Computed values

formula, symmetry, system, functional, "computed direct gap Eg,dir [eV]"
TeBr3, "Cm, no. 8", at 0.5 gigapascals, r2SCAN+D3(BJ), 2.331
MgCdSeS, "P1, no. 1", -, HISS, 2.905